DFT results

rhombohedral Al5N2As3 in R3m, No. 160 / r2SCAN / average volume per atom: 17.4 Å3/atom
orthorhombic SnGe11 in C222, No. 21, -1% biaxial strain in the (010) plane / PET-OMat-S (machine-learned potential) / average volume per atom: 24.7 Å3/atom